Formula  Symmetry  Case  Method  Remark  Surface formation energy [J/m2]
CaPb(OH)4  P2/m  (011) surface  r²SCAN+rVV10  perhaps lowered by a distortion  0.30
BaSn₃  Pm-3m, no. 221  (111) surface  PBE  -  0.23
Zr₂Ir  I4/mcm, no. 140  (101) surface  PBE  -  1.76
Tm₂AlSi₂  Immm, no. 71  (110) surface  r²SCAN  -  1.35